Calculated properties

native oxide of tungsten, modeled as amorphous WO3 with 4.1 OH per nm², reaction Ru(tmm)(CO)3 → Ru(tmm)(CO)2* + CO (Ru(tmm)(CO)3 = tricarbonyl(trimethylenemethane)ruthenium) at a full inhibitor layer of (dimethylamino)trimethylsilane (bound by SiMe3(NMe2) + H* → SiC3H9* + C2H7N; 2.7 per nm²), less one molecule per cell,, 1.46 nm² cell / rev-vdW-DF2//r²SCAN+rVV10 (remark: not checked against measurements; an unconfirmed saddle; one patch of a glass that a learned potential made) / energy of the transition state with respect to the separated reactants 1.09 eV / energy barrier with respect to the adsorbed state 1.73 eV / ΔE_TS, inhibited minus uninhibited surface, each at its best site 0.03 eV
amorphous SiO2 surface with an OH density of 4.1 nm⁻², reaction [C2H3O2]* + Ru(EtCp)2 → EtCp* + [C2H3O2]Ru(EtCp) (Ru(EtCp)2 = bis(ethylcyclopentadienyl)ruthenium) at a full inhibitor layer of acetic acid (bound by AcOH + OH* → C2H3O2* + H2O; 3.4 per nm²), less one molecule per cell,, 1.45 nm² cell / HSE06-D3(BJ)//r²SCAN+rVV10 (remark: not checked against measurements; from a constrained structure, not a true saddle; one patch of a glass that a learned potential made; the slab has a lower form) / energy of the transition state with respect to the separated reactants 2.48 eV / energy barrier with respect to the adsorbed state 3.33 eV
amorphous HfO2 surface with an OH density of 6.7 nm⁻², reaction [C6H13S]* + HfCp(NMe2)3 → NMe2* + [C6H13S]Hf(C5H5)(NMe2)2 (HfCp(NMe2)3 = (cyclopentadienyl)tris(dimethylamido)hafnium) at a full inhibitor layer of hexanethiol (bound by HexSH + OH* → C6H13S* + H2O; 4.2 per nm²), 1.19 nm² cell / rev-vdW-DF2//r²SCAN+rVV10 (remark: not checked against measurements; a higher saddle may lie on the way; from a constrained structure, not a true saddle; one patch of a glass that a learned potential made) / energy of the transition state with respect to the separated reactants 2.43 eV / energy barrier with respect to the adsorbed state 3.07 eV
bare W(110), reaction [C2H3O2]* + WCl5 → Cl* + [C2H3O2]WCl4* at a full inhibitor layer of acetic acid (bound by AcOH → C2H3O2* + ½ H2; 7.4 per nm²), less one molecule per cell,, 1.48 nm² cell / r²SCAN+rVV10 (remark: not checked against measurements; a structure isn't fully relaxed; from a constrained structure, not a true saddle; the true top may be higher) / energy of the transition state with respect to the separated reactants 0.67 eV
bare Ru(0001), reaction HfCp(NMe2)3 → C11H22HfN3* + H* (by C-H scission; HfCp(NMe2)3 = (cyclopentadienyl)tris(dimethylamido)hafnium) at a full inhibitor layer of butylamine (bound by BuNH2 → C4H10N* + ½ H2; 2.5 per nm²), 1.57 nm² cell / rev-vdW-DF2//r²SCAN+rVV10 (remark: not checked against measurements; the inhibitors move aside, over an unknown barrier) / energy of the transition state with respect to the separated reactants 0.63 eV / energy barrier with respect to the adsorbed state 1.36 eV / ΔE_TS, inhibited minus uninhibited surface, each at its best site 2.96 eV / energy change of reaction from isolated reactants to adsorbed products -0.68 eV
amorphous Ta2O5 surface with an OH density of 4.7 nm⁻², reaction [C4H9S]* + Ru(tmm)(CO)3 → [C4H9S]Ru(tmm)(CO)2* + CO (Ru(tmm)(CO)3 = tricarbonyl(trimethylenemethane)ruthenium) at a full inhibitor layer of butanethiol (bound by BuSH + OH* → C4H9S* + H2O; 3.1 per nm²), less one molecule per cell,, 1.27 nm² cell / ωB97M-V//r²SCAN+rVV10 (remark: not checked against measurements; an unconfirmed saddle; one patch of a glass that a learned potential made; the slab has a lower form) / energy of the transition state with respect to the separated reactants 1.01 eV / energy barrier with respect to the adsorbed state 2.07 eV
bare molybdenum(110), reaction Mo(PhEt)2 → Mo(PhEt)* + PhEt* (Mo(PhEt)2 = bis(ethylbenzene)molybdenum) at a full inhibitor layer of acetylacetone (enol) (bound by Hacac → C5H7O2* + ½ H2; 3.3 per nm²), less one molecule per cell,, 1.54 nm² cell / r²SCAN+rVV10 (remark: not checked against measurements; from a constrained structure, not a true saddle; the top may be a constrained point on the way into the layer) / energy of the transition state with respect to the separated reactants 2.42 eV / ΔE_TS, inhibited minus uninhibited surface, each at its best site 5.68 eV
hydroxylated monoclinic ZrO2(-111) with 4.5 bridging OH nm⁻², reaction O-H* + Hf(NMe2)4 → O-Hf(NMe2)3* + HNMe2 (Hf(NMe2)4 = tetrakis(dimethylamido)hafnium) at a full inhibitor layer of butanal (bound by butanal + H* → C4H9O*; 3.0 per nm²), 1.33 nm² cell / optB88-vdW//r²SCAN+rVV10 (remark: not checked against measurements; an unconfirmed saddle) / energy of the transition state with respect to the separated reactants 0.13 eV / energy barrier with respect to the adsorbed state 1.17 eV / ΔE_TS, inhibited minus uninhibited surface, each at its best site 2.34 eV
organosilicate glass (SiCOH) with one methyl group to three Si (modelled as Si30C10O55H30), reaction Si-CH3 + H2 → Si-H + CH4 of one molecule with one Si-CH3 bond, lowest found in a search over such bonds / rev-vdW-DF2 on r²SCAN+rVV10 geometries (remark: barely checked against measurements; the glass is a bond-switching model; probably about 0.2 eV too low, to judge by coupled cluster on molecules) / TS energy (relative to the isolated molecule and bare glass) 2.75 eV
amorphous Al2O3 surface with an OH density of 7.2 nm⁻², reaction O-H* + MoO2Cl2 → O-MoO2Cl* + HCl at a full inhibitor layer of methanethiol (bound by MeSH + OH* → CH3S* + H2O; 4.5 per nm²), 1.11 nm² cell / rev-vdW-DF2//r²SCAN+rVV10 (remark: not checked against measurements; one patch of a glass that a learned potential made; the slab has a lower form) / energy of the transition state with respect to the separated reactants 0.44 eV / energy barrier with respect to the adsorbed state 1.43 eV / energy change of reaction from isolated reactants to adsorbed products -0.29 eV / energy of the separated products relative to the separated reactants 0.01 eV
Ge(111) surface with each topmost Ge atom bonded to one F atom, etch step (*Ge)3GeF + HF(g) → (*Ge)2GeF2 + *GeH (HF breaking the Ge-Ge back bond), 1.25 nm² cell / RPBE//r²SCAN+rVV10 (remark: r2SCAN+rVV10 missed its lab check on barriers; a structure isn't fully relaxed) / energy of the transition state with respect to the infinitely separated reactants 2.04 eV
a-Si3N4 slab terminated by NH2 (4.3 nm⁻²) and NH (4.3 nm⁻²), reaction N-H* + Mo(MeCp)(CO)2(NO) → N-Mo(CO)2(NO)* + MeCpH (Mo(MeCp)(CO)2(NO) = dicarbonyl(methylcyclopentadienyl)(nitrosyl)molybdenum) at a full inhibitor layer of acetylacetone (enol) (bound by Hacac + NH2* → C5H7O2* + NH3; 3.4 per nm²), less one molecule per cell,, 1.16 nm² cell / ωB97M-V//r²SCAN+rVV10 (remark: not checked against measurements; an unconfirmed saddle; its edge-sharing tetrahedra may be unusually reactive; one patch of a glass that a learned potential made; the slab has a lower form) / energy of the transition state with respect to the separated reactants 1.93 eV / energy barrier with respect to the adsorbed state 2.87 eV / ΔE_TS, inhibited minus uninhibited surface, each at its best site 1.07 eV
bare copper(111), reaction Hf(NMe2)4 → Hf(NMe2)3* + NMe2* (Hf(NMe2)4 = tetrakis(dimethylamido)hafnium) at a full inhibitor layer of acetylacetone (enol) (bound by Hacac → C5H7O2* + ½ H2; 2.7 per nm²), less one molecule per cell,, 1.48 nm² cell / rev-vdW-DF2//r²SCAN+rVV10 (remark: not checked against measurements; the inhibitors move aside, over an unknown barrier) / energy of the transition state with respect to the separated reactants 0.33 eV / energy barrier with respect to the adsorbed state 1.12 eV / energy change of reaction from isolated reactants to adsorbed products 0.31 eV
amorphous TiO2 surface with an OH density of 4.1 nm⁻², reaction O-H* + Ru(tmm)(CO)3 → O-Ru(CO)3(tmm·H)* (Ru(tmm)(CO)3 = tricarbonyl(trimethylenemethane)ruthenium) at a full inhibitor layer of butylphosphonic acid (bound by BuPO3H2 + OH* → PC4H10O3* + H2O; 3.4 per nm²), less one molecule per cell,, 1.46 nm² cell / r²SCAN+rVV10 (remark: not checked against measurements; a higher saddle may lie on the way; a lower path may exist; from a constrained structure, not a true saddle; one patch of a glass that a learned potential made; the reference layer relaxed to a lower form) / energy of the transition state with respect to the separated reactants 2.31 eV / energy barrier with respect to the adsorbed state 2.85 eV / ΔE_TS, inhibited minus uninhibited surface, each at its best site 2.02 eV
bare C54-TiSi2(001), reaction Hf(NMe2)4 → C8H23HfN4* + H* (by C-H scission; Hf(NMe2)4 = tetrakis(dimethylamido)hafnium) at a full inhibitor layer of (dimethylamino)trimethylsilane (bound by SiMe3(NMe2) → SiC3H9* + C2H6N*; 1.3 per nm²), 1.57 nm² cell / rev-vdW-DF2//r²SCAN+rVV10 (remark: not checked against measurements; the slab has a lower form) / energy of the transition state with respect to the separated reactants 0.38 eV / energy barrier with respect to the adsorbed state 1.01 eV / ΔE_TS, inhibited minus uninhibited surface, each at its best site 2.63 eV / energy change of reaction from isolated reactants to adsorbed products -0.01 eV
Si52N56H16 model of Si-rich a-SiN:H with 13% hydrogen content, reaction Si-Si + HF → Si-F + H-Si of one molecule with one Si-Si bond, at one 2.6 Å bond picked for a low transition state, with the attacked Si bonded to 2 N and 2 Si, and the leaving Si to 1 N and 3 Si at angles of 109°, 112° and 126° to the bond / PBE0-D3(BJ) on r²SCAN+rVV10 geometries (remark: barely checked against measurements; the glass is a bond-switching model; probably about 0.2 eV too low, to judge by coupled cluster on molecules) / TS energy (relative to the isolated molecule and bare glass) 0.35 eV / activation energy relative to the molecule's lowest-energy state next to the bond 1.01 eV
clean (100) surface of TiN, reaction HfCl4 → HfCl3* + Cl* at a full inhibitor layer of pyridine (bound by pyridine → C5H4N* + ½ H2; 4.5 per nm²), 1.78 nm² cell / r²SCAN+rVV10 (remark: not checked against measurements; other bonds change too; the inhibitors move aside, over an unknown barrier; the top may be a constrained point on the way into the layer) / energy of the transition state with respect to the separated reactants 1.04 eV / ΔE_TS, inhibited minus uninhibited surface, each at its best site 3.09 eV
amorphous Y2Si2O7, reaction Si-O + H2O → Si-OH + H-O of one molecule with one Si-O bond, at one 1.66 Å bond picked as typical, with the attacked Si bonded to 4 O, and the leaving O to 1 Si and 2 Y at angles of 99° and 126° to the bond / r²SCAN on r²SCAN+rVV10 geometries (remark: barely checked against measurements; a learned potential made the glass; other bonds change too; probably about 0.2 eV too low, to judge by coupled cluster on molecules; the search is unsure in glasses with a metal; a higher saddle may lie on the way) / TS energy (relative to the isolated molecule and bare glass) 1.44 eV
bare platinum(111), reaction HfCp2Cl2 → Hf(C5H5)2Cl* + Cl* (HfCp2Cl2 = dichlorobis(cyclopentadienyl)hafnium), 1.07 nm² cell / optB88-vdW//r²SCAN+rVV10 (remark: r2SCAN+rVV10 missed its lab check on barriers; its electronic state is in doubt; the saddle covers only part of the step; the saddle may be that of another motion) / energy of the transition state with respect to the separated reactants -1.02 eV
hydrogenated amorphous silicon carbon nitride (SiCN:H) with 39 at.% H (model composition Si36N22C28H54), reaction Si-N + NH3 → Si-NH2 + H-N of one molecule with one Si-N bond, at one 1.77 Å bond picked for a low transition state, with the attacked Si bonded to 3 N and 1 C, and the leaving N to 3 Si at angles of 118° and 122° to the bond / r²SCAN on r²SCAN+rVV10 geometries (remark: barely checked against measurements; the glass is a bond-switching model; probably about 0.2 eV too low, to judge by coupled cluster on molecules) / TS energy (relative to the isolated molecule and bare glass) 1.05 eV / activation energy relative to the molecule's lowest-energy state next to the bond 1.26 eV
amorphous SiOCN with 11% H (modelled as Si40O40N18C10H14), reaction Si-C + H2 → Si-H + H-C of one molecule with one Si-C bond, at one 1.99 Å bond picked for a low transition state, with the attacked Si bonded to 2 O, 1 N and 1 C, and the leaving C to 4 Si at angles of 101°, 109° and 119° to the bond / PBE0-D3(BJ) on r²SCAN+rVV10 geometries (remark: barely checked against measurements; the glass is a bond-switching model; other bonds change too; probably about 0.2 eV too low, to judge by coupled cluster on molecules) / TS energy (relative to the isolated molecule and bare glass) 1.79 eV / activation energy relative to the molecule's lowest-energy state next to the bond 1.95 eV
amorphous organosilicate dielectric (SiCOH) averaging 0.67 methyl groups per silicon atom (simulated as Si27C18O45H54), reaction Si-CH3 + H2S → Si-SH + CH4 of one molecule with one Si-CH3 bond, at one 1.83 Å bond picked for a low transition state, with the attacked Si bonded to 3 O and 1 C, and the leaving C to 3 H and 1 Si at angles of 111°, 111° and 111° to the bond / PBE0-D3(BJ) on r²SCAN+rVV10 geometries (remark: barely checked against measurements; the glass is a bond-switching model; probably about 0.2 eV too low, to judge by coupled cluster on molecules) / TS energy (relative to the isolated molecule and bare glass) 2.04 eV / activation energy relative to the molecule's lowest-energy state next to the bond 2.24 eV
native oxide of molybdenum, modeled as amorphous MoO3 with 4.1 OH per nm², reaction O-H* + MoO2Cl2 → O-MoO2Cl* + HCl at a full inhibitor layer of 3-hexyne (bound by hexyne + H* → C6H11*; 2.7 per nm²), 1.46 nm² cell / HSE06-D3(BJ)//r²SCAN+rVV10 (remark: not checked against measurements; from a constrained structure, not a true saddle; one patch of a glass that a learned potential made; the products lie above the transition state) / energy of the transition state with respect to the separated reactants 0.35 eV / ΔE_TS, inhibited minus uninhibited surface, each at its best site 0.09 eV
Cu2O(100) slab with 5.6 bridge-bonded OH per nm² (native Cu oxide model), reaction O-H* + Hf(NMe2)4 → O-Hf(NMe2)3* + HNMe2 (Hf(NMe2)4 = tetrakis(dimethylamido)hafnium) at a full inhibitor layer of acetylacetone (enol) (bound by Hacac + OH* → C5H7O2* + H2O; 2.8 per nm²), 1.43 nm² cell / HSE06-D3(BJ)//r²SCAN+rVV10 (remark: not checked against measurements) / energy of the transition state with respect to the separated reactants 1.86 eV / energy barrier with respect to the adsorbed state 2.51 eV / energy change of reaction from isolated reactants to adsorbed products 1.14 eV / energy of the separated products relative to the separated reactants 0.91 eV
a-LaAlO3, reaction La-O + H2O → La-OH + H-O of one molecule with one La-O bond, at one 2.5 Å bond picked as typical, with the attacked La bonded to 8 O, and the leaving O to 1 Al and 3 La at angles of 92°, 98° and 104° to the bond / rev-vdW-DF2 on r²SCAN+rVV10 geometries (remark: barely checked against measurements; a learned potential made the glass; other bonds change too; probably about 0.2 eV too low, to judge by coupled cluster on molecules; the search is unsure in glasses with a metal; the attacked bond doesn't fully break; a higher saddle may lie on the way) / TS energy (relative to the isolated molecule and bare glass) 0.55 eV